First-principles data

| Formula | Space group | System | lab value | Functional | Remark | Highest optical phonon frequency at Γ [cm^-1] |
|---|---|---|---|---|---|---|
| Ta2Fe2Ir3Rh | Fmmm | - | - | MACE-MPA-0 (machine-learned potential) | without LO-TO splitting | 220 |
| Mg3Zn3S4Se2 | P3m1 | - | - | r²SCAN | without LO-TO splitting | 404 |
| CdI2-type SnSe2 | - | shear strain of +3% between the [11-20] and [1-100] directions | - | optB88-vdW | without LO-TO splitting | 226 |
| L12-ordered Ni3Co | - | - | - | PET-OMat-S (machine-learned potential) | without LO-TO splitting | 275 |
| Sr2SiO4 | P21/m | - | - | HSE06 | without LO-TO splitting | 924 |
| V5Ni | P2/m | - | - | PET-OMat-S (machine-learned potential) | without LO-TO splitting | 290 |
| ZnSn2C3N6 | C2/m | at 16 gigapascals | - | PET-MAD-S 1.6 (machine-learned potential) | without LO-TO splitting | 2107 |
| Nb5Al3 | Cmmm | - | - | r²SCAN | without LO-TO splitting | 334 |
| Ba4O3 | P-43m | - | - | BEEF-vdW | without LO-TO splitting | 309 |
| Al2Se3 | R-3c | - | - | r²SCAN | without LO-TO splitting | 363 |
| B1 ZrC | - | (110) biaxial strain, ε = +1.5% | unstrained ZrC (Fm-3m): zone-centre TO phonon 13 THz (zone-centre optical mode, TO and LO not distinguished) | PBEsol | without LO-TO splitting | 442 |
| ZrMoSe4 | P-6m2 | - | - | GFN1-xTB (tight binding) | doubtful: it relaxed to a cell whose proportions differ from the given one's by over 8%; without LO-TO splitting | 265 |
| SnPtS3Se | Cm | under uniaxial strain of +1% in the [001] direction | - | rVV10 | without LO-TO splitting | 303 |
| SrAuZnGa | R3m | - | - | MACE-MPA-0 (machine-learned potential) | without LO-TO splitting | 174 |
| BaPt3B2 | P6/mmm | - | - | PBEsol | without LO-TO splitting | 499 |
| ScRuNiGa | F-43m | - | - | PET-OMat-S (machine-learned potential) | without LO-TO splitting | 259 |